Task: estimate the HSE result for Pb₃SiGe₄ in Pmm2.
Answer: calculated band-gap energy 0.00 eV